NaYOsH6 in F-43m, cubic was studied in PBEsol, where its electron effective mass equals 0.65 m_e.